vdW-DF-cx predicts that monoclinic AsMg₄N₆P (space group Cm, #8) (remark: doubtful: it includes the strain energy of another functional's geometry) has a Mg₂PN₃–Mg₂AsN₃ mixing energy (Cmc21 endmembers as reference) of 6.846 meV per atom.